First-principles data

crystal; symmetry; system; method; remark; r²SCAN barrier height ΔE‡ for dissociating adsorbed N2 [eV]; transition-state (TS) energy for N2 splitting at the r2SCAN level [eV]
trigonal TiRu2OsAl2; P-3m1; (11-20)-oriented surface; r2SCAN; on (11−20), next to Os and Ti; 1.02; -0.63
orthorhombic Er3Ru2GaGe2; Cmcm; (010)-oriented surface; r2SCAN; on (010), nearest to Ga; 0.94; -0.68